Computed values

Sc2FeSiSn [C2/m], neutral point defect Si_i, cell size N_atoms = 30; DFT (PBEsol); max. displacement of host atoms: 0.409 angstrom
rock-salt TiC [Fm-3m], Cu substituting for Ti, 1 in 16; hybrid DFT (HSE06); ΔE_sub: 7.01 eV
CuIn3 [P2_1/m], (010) face, 7.9 Å thin film; hybrid DFT (HSE06) (remark: doubtful: it includes the strain energy of another functional's geometry); surface energy per unit area: 0.64 J/m2
Hf5CN4 [I4/mmm], (110) face, 9.0 Å thin film; PET-OMAD-S (machine-learned potential); surface energy per unit area: 1.49 J/m2
SrMgAg, (100)-oriented film, slab thickness of about 9 Å, indexed in the ordered cell, Ag atoms nearest the surface replaced with Hg; HSE12+SOC (remark: doubtful); density of states within about 0.2 eV of the Fermi energy: 0.619 states/eV per atom
Ge3Si2 [I-4m2], neutral Ge vacancy (site 3 of 4), 30-atom cell, Ge-rich; r2SCAN+rVV10; E_f: 3.27 eV
ordered Mg0.375Cd0.375Zn0.25S [P-4], neutral point defect Zn_i, 32-atom supercell, referenced to the pure elements; PBEsol+D3(BJ) (remark: doubtful: it includes the strain energy of another functional's geometry); E_f: 2.28 eV
Tl2ReCl6 [Fm-3m], (111) face, 16.9 Å thin film; BLYP (remark: not the ground state); ionization potential (IP): 5.19 eV